Simulation summary

Calculations on a neutral Ge vacancy (4-fold site) in TiCoGe₂ in P4/nmm (32-atom host supercell, chemical potentials taken from the elemental phases) with PET-OMAD-S (machine-learned potential) yield a defect formation energy of 2.7 eV.